DFT results

Compound & Symmetry & Method & Remark & Result \\
\hline
SnAu$_{2}$Ga$_{5}$Sb & Imm2, #44 & LDA & - & computed band gap 0.00 eV \\
PtRe$_{3}$S$_{4}$Te$_{4}$ & R3m, #160 & HSE06 & doubtful: it includes the strain energy of another functional's geometry & formation energy -0.36 eV/atom \\
Ga$_{2}$AlZn$_{3}$Hf & P1, #1 & r2SCAN & - & formation energy -0.18 eV/atom \\
Al$_{4}$B$_{2}$N$_{2}$As$_{3}$P & P1, #1 & TASK & - & onset of strong absorption (10 per μm) 3.229 eV; reflectance at 589 nm 24.45 %; refractive index at 589 nm 2.956; extinction coefficient at 589 nm 0.042; refractive index at 193 nm 2.781; extinction coefficient at 193 nm 2.311 \\